Simulation summary

According to LAK on r2SCAN geometries, an In atom (bonded to 5 O; to 4 O without the defect; 2.20 Å from the defect) at an O vacancy (charge +2; the missing O was bonded to 3 In and 1 Zn; nearest metals In at 2.2 Å, In at 2.4 Å, Zn at 2.5 Å, In at 2.5 Å and Zn at 3.1 Å) in InGaZnO4 in the amorphous state (remark: such values missed their lab check, which had only other elements; a learned potential made the glass) has a quadrupole coupling C_Q of ¹¹⁵In of 252 MHz.
According to transition-state theory on ωB97M-V//r2SCAN+rVV10, H2 adsorbed on hydroxylated monoclinic ZrO2(-111), with 4.5 bridging OH per nm², carrying the product of MoCl5 → MoCl4* + Cl* (10 Pa gas pressure, 1.33 nm² cell) (remark: not checked against measurements; the precursor's own reaction is doubtful; the reference surface relaxed to a lower form) has a log10 of the equilibrium fractional coverage by the intact molecule, ignoring reactions (250 °C) of -7.8.
At the LAK on r2SCAN geometries level, SiGe (space group F-43m) doped with 7.3×10²⁰ cm⁻³ Pb occupying 3.12% of the Si sublattice (periodically doped ordered alloy, neutral impurities, r2SCAN cell parameters from before doping, excluding SOC) (remark: not checked against measurements) shows a shift of the valence band edge on doping (aligned at the host's cores) of 0.075 eV, a spectral weight kept by the valence band edge of 94 %, a share of the valence band edge on Pb of 4.5 %, a shift of the conduction band edge on doping (aligned at the host's cores) of -0.009 eV, a spectral weight kept by the conduction band edge of 91 % and a share of the conduction band edge on Pb of 2.0 %.
At the HSE06-D3//r2SCAN+rVV10 level, trifluoroacetylacetone (enol) adsorbed on bare Si(100), with buckled dimers (p(2×2)) (molecular adsorption, coverage 0.85 nm⁻²) (remark: the same calculation in r2SCAN+rVV10 missed its lab check) shows an adsorption energy (negative if bound) of -2.96 eV.
According to r2SCAN + T-matrix and Boltzmann transport, a hydrogen-on-nitrogen substitution (HN) in hexagonal indium nitride (+2 charge state, 1 × 10²⁰ defects per cm³, excluding scattering by free carriers, isotropic average) (remark: this method missed its lab check on dopants that give free carriers; rough, as an atom is too loosely held to be harmonic) has a lattice thermal conductivity at 300 K (with only the defect's mass change) of 116 W/(m K).
At the RPBE//rev-vdW-DF2 level, CH3O* -> HCHO* + H* on δ-Ni2Si(100) with Ni termination, in the b < a < c setting shows an activation barrier from the adsorbed reactant of 1.06 eV.
According to r2SCAN meta-GGA, a Zn atom (with a share of the trapped electrons; neighbours O at 1.92, 1.96 and 1.98 Å; nearest metal Ga at 2.41 Å; 2.19 Å from the defect) at interstitial H (charge -1; as a hydroxyl; nearest metals Zn at 2.2 Å, Zn at 2.4 Å, Zn at 2.4 Å, Ga at 2.6 Å and In at 2.9 Å) in amorphous In-Ga-Zn oxide (In:Ga:Zn = 1:1:4) (remark: a learned potential made the glass; it may ionize in a larger cell; metals trap two of the electrons, and in HSE06 such forms are almost never as stable as charge +1) has a gain of s electrons in the atom's sphere (relative to the same atom without the defect) of 0.07.
According to HSE06+rVV10 on r2SCAN+rVV10 geometries, one Co atom on free-standing monolayer 1H-MoTe2 with one Te vacancy in the upper face (remark: not checked against measurements; assumes that the spin changes freely) has a barrier to pass through the sheet from where it lands (from above) of 2.08 eV and a barrier to pass through the sheet from where it lands (from below) of 0.22 eV.
According to r2SCAN+rVV10, the band of the symmetric C-H stretch of CH3 bonded to Si (3 modes per cell) at the reacting site after the step O-H* + SiMe3Cl → O-SiMe3* + HCl on hydroxylated monoclinic HfO2(-111), with 2.3 terminal OH and 2.3 bridging OH per nm² (1.3 nm² cell) (remark: the product may have lower forms) has a mean length of the stretching bonds of 1.096 Å and a Cartesian force constant between the bond's two atoms (along the bond) of 29.6 eV/Å².
At the B3LYP-D4/C-PCM with no outer waters level, [Mn(OH)4]²⁻ dissolved in water (tetrahedral, sextet) shows a O-H bond length of the most positive H of 0.967 Å, a zero-point energy of 116.9 kJ/mol, a harmonic wavenumber of the symmetric stretch of the bonds to Mn of 404 cm-1 and a coordination number of Mn of 4.
According to r2SCAN+rVV10, the reaction O-[C5H15N2Si]* + MoCl5 → O-MoCl4* + [C5H15N2Si]Cl at a full inhibitor layer of tris(dimethylamino)(methyl)silane (bound by SiMe(NMe2)3 + H* → SiC5H15N2* + C2H7N; 1.4 per nm²), less one molecule per cell, on amorphous SiO2 with 4.1 OH per nm² (1.45 nm² cell) (remark: one patch of a glass that a learned potential made; the slab has a lower form) has a Bader charge of the reacting O atom at the transition state of -1.52 e, a Bader charge of the reacting Si atom at the transition state of 2.97 e, a Bader charge of the reacting Mo atom at the transition state of 2.12 e and a Bader charge of the reacting Cl atom at the transition state of -0.55 e.
According to rev-vdW-DF2 on r2SCAN+rVV10 geometries, 1H-WS2 monolayer, free-standing, with two side-by-side S vacancies in the upper S plane and one W atom (remark: not checked against measurements; from below, a trap on the path costs more to leave; leaving the opening costs more) has a barrier to pass through the sheet from where it lands (from above) of 3.36 eV and a barrier to pass through the sheet from where it lands (from below) of 1.81 eV.
According to PBE0-D3(BJ)/SMD//B3LYP-D4, the aqueous cleavage of the Si-O bond of Si(OH)F2-OSiH3 (a cluster model of SiO2) by HF2⁻ (3 further explicit waters, etchant at 1 mol/L, associative path) (remark: this method missed its lab check) has a Gibbs energy barrier at 25 °C (largest rise from the reactants or any minimum reached first) of 37.6 kJ/mol and a log10 of the Eyring rate per bond in s⁻¹ (25 °C, 1 mol/L of etchant) of 6.2.
According to optB88-vdW//rev-vdW-DF2, CH3NCCH2/ScSi(010) (Sc/Si-terminated, axis convention c < a < b) (remark: the same calculation in rev-vdW-DF2 missed its lab check) has an adsorption energy (negative if bound) of -2.80 eV and a formation energy (against CH4(g), NH3(g) and H2(g)) of 2.22 eV.
According to r2SCAN+rVV10, Bi-doped anatase TiO2 with 2 Bi substituting for Ti and 1 oxygen vacancy per 16 formula units (most stable of the configurations tested, unstressed) (remark: this method missed its lab check; the rutile cell can't hold a distortion that may lower it; the anatase cell is partly reconstructed; these methods wrongly put other TiO2 phases below rutile) has an energy relative to the rutile phase of -1.6 meV per formula unit.
According to GGA-PBEsol, a single Si adatom on the Ni/Si-terminated surface of the MnP-type NiSi(010) slab (surface reconstruction not considered) (remark: not checked against measurements; its lowest form is Si on Ni's site plus Ni adatom; this ideal face wouldn't be stable in equilibrium) has an effective formation energy (against the bulk, stoichiometric crystal at 300 °C) of -0.19 eV.
According to a collision-limit estimate on ωB97M(2)//PBE0-D3(BJ), the gas-phase reaction Sn(NMe2)2(OiPr)2 → Sn(NMe2)2(OiPr) + OiPr (remark: not checked against measurements) has a log10 of an upper bound on the high-pressure rate constant in s⁻¹ (200 °C) of -15.6, a log10 of an upper bound on the high-pressure rate constant in s⁻¹ (300 °C) of -9.3 and a log10 of an upper bound on the high-pressure rate constant in s⁻¹ (400 °C) of -4.8.
According to r2SCAN-D4//ωB97X-D3(BJ), the gas-phase dissociative ionization e⁻ + Si(NMe2)2(OH) → Si(NMe2)2 + OH⁺ + 2 e⁻ (remark: not checked against measurements) has a thermochemical threshold energy at 0 K of 16.60 eV.
According to r2SCAN+rVV10, the etch step (*Si)2(*SiH)GeF + HF(g) + H2O(g) → (*Si)2GeF2 + *SiH2 + H2O(g) (HF breaking the Ge-Si dimer bond, with H2O as the proton's relay) on Si0.5Ge0.5(100)-(2×1), with one H on each dimer atom (1.22 nm² cell, Ge site starting with one 1.76 Å bond to F and 2.40, 2.41 and 2.45 Å bonds to Si) (remark: one random arrangement of the alloy) has a length of the new Ge-F bond in the product of 1.74 Å and a length of the new Si-H bond in the product of 1.48 Å.
At the r2SCAN+rVV10 level, H2 adsorbed on amorphous Ta2O5 with 4.7 OH per nm², carrying the product of O-H* + MoF6 → O-MoF5* + HF (1.27 nm² cell) (remark: one patch of a glass that a learned potential made; the precursor's own reaction is doubtful; the slab has a lower form) shows a shortest distance from the molecule's H to the surface's H of 2.01 Å and a net Bader charge of the adsorbed molecule of 0.01 e.
At the GGA-PBEsol level, Y on Hf's site in a stack of monoclinic HfO2(001) between Ti3AlC(001) electrodes (2.9 Å from the electrode's outer plane at interface 1, at a site bonded to 6 O, 7.5×10¹³ per cm²) (remark: one site in one model; not checked against measurements) shows a formation energy at the electrode's Fermi level (against hcp Y and hcp Hf) of -1.36 eV.
According to B3LYP-D4/C-PCM with no outer waters, aqueous [Cu(C3H3N2)2]⁻ (linear, singlet, ligand bound by 2 ring N; ligand, in any protonation state: pyrazole) has a highest harmonic wavenumber of 3251 cm-1.
According to CCSD(T)//PBE0-D3(BJ), the gas-phase reaction TaFCl4 → TaFCl3 + Cl has a bond dissociation enthalpy at 298 K of 368.9 kJ/mol.
At the PBEsol ΔSCF on r2SCAN+rVV10 geometries level, a Cl atom (in ClSi; bonded to Si) of reacted SiCl4 (split into ClSi (on W) and 3 × Cl (on W)) on bare W(110) slab (0.88 nm⁻² coverage) (remark: its lab check passed, but had no case like this; other products may be lower) shows a core-level Cl 2p3/2 binding energy (from the Fermi level, calibrated to one measured line) of 199.16 eV.